Calculated properties

With r2SCAN+rVV10, we obtain for C12H20Cl2N2O2Pd [P21] an average Bader charge of N of -1.18 e, an average Bader charge of H of 0.04 e, an average Bader charge of Pd of 0.78 e, an average Bader charge of C of 0.35 e, an average Bader charge of O of -1.10 e and an average Bader charge of Cl of -0.56 e.

Calculations on Nb2PtSe2S4 [C2/m] with r2SCAN+rVV10 yield an average Bader charge of Pt of 0.17 e, an average Bader charge of Nb of 1.82 e, an average Bader charge of Se of -0.62 e and an average Bader charge of S of -0.64 e.

Calculations on the Hf-Zn-In compound Hf6ZnIn5 [Cmmm] with DFT-r2SCAN yield an average Bader charge of Hf of 0.81 e, an average Bader charge of Zn of -0.72 e and an average Bader charge of In of -0.83 e.

Calculations on AgAuCl4 (silver gold chloride) [C2/c] with r2SCAN+rVV10 yield an average Bader charge of Ag of 0.63 e, an average Bader charge of Au of 0.84 e and an average Bader charge of Cl of -0.37 e.

Calculations on KCu2AsBr6 [R-3] with r2SCAN+rVV10 yield an average Bader charge of K of 0.85 e, an average Bader charge of Cu of 0.56 e, an average Bader charge of As of 1.02 e and an average Bader charge of Br of -0.50 e.

Calculations on LaCu3Ru4O12 (lanthanum copper ruthenium oxide) [Im-3] with DFT-r2SCAN yield an average Bader charge of La of 2.13 e, an average Bader charge of Cu of 1.20 e, an average Bader charge of Ru of 1.74 e and an average Bader charge of O of -1.06 e.

With r2SCAN+U+rVV10, we obtain for TlCu2OsCl8 [P-1] an average Bader charge of Tl of 0.80 e, an average Bader charge of Cu of 0.77 e, an average Bader charge of Os of 1.55 e and an average Bader charge of Cl of -0.49 e.

Calculations on the Sr-Rh-Sn compound SrRhSn [P4/nmm] with r2SCAN+rVV10 yield an average Bader charge of Sr of 1.30 e, an average Bader charge of Rh of -0.85 e and an average Bader charge of Sn of -0.45 e.